Calculated properties

Task: estimate the TASK result for F replacing N near the interface of Si3N4 on the polar GaN surfaces (interface 1 (Si3N4 on Ga-polar GaN(0001)), 3.2 Å into the GaN) (remark: one site in one model; shallow levels aren't counted).
Answer: stable charge with the Fermi level at the VBM of GaN 2 e and stable charge with the Fermi level at the CBM of GaN 0.00 e

Task: estimate the HISS result for a Ga vacancy near the interface of SiO2 on GaN(1-100) (3.4 Å into the GaN from interface 2, at a site bonded to 4 N) (remark: one site in one model; shallow levels aren't counted; the defect moves or rebonds away from this site; a broken-symmetry spin state).
Answer: stable charge with the Fermi level at the VBM of GaN 4 e and stable charge with the Fermi level at the CBM of GaN -3 e

Task: estimate the TASK result for V_Ga near the Al2SiO5/GaN(0001) interface (in GaN, 1.5 Å from interface 2 (GaN (000-1), N face, against Al2SiO5), 4 N neighbours) (remark: one site in one model; shallow levels aren't counted; the defect moves or rebonds away from this site; includes a wider rearrangement of the stack).
Answer: stable charge with the Fermi level at the VBM of GaN 3 e and stable charge with the Fermi level at the CBM of GaN -3 e

Task: estimate the HSE06 hybrid DFT result for an N vacancy plus H close to the interface between Al2O3 and the (0001) face of GaN (interface 1 (Al2O3 on Ga-polar GaN(0001)), 1.5 Å into the GaN) (remark: one site in one model; shallow levels aren't counted; the passivant doesn't stay bonded at the defect; includes a wider rearrangement of the stack; its depth differs with its charge).
Answer: stable charge with the Fermi level at the VBM of GaN 4 e and stable charge with the Fermi level at the CBM of GaN 0.00 e

Q: What does TASK give for a Ga dangling bond (backed by three N) with Ge in place of the Ga near the interface of HfO2 on GaN(0001) (interface 1 (HfO2 on Ga-polar GaN(0001)), 0.7 Å into the GaN) (remark: one site in one model; shallow levels aren't counted)?
A: The stable charge with the Fermi level at the VBM of GaN is 2 e and the stable charge with the Fermi level at the CBM of GaN is 0.00 e.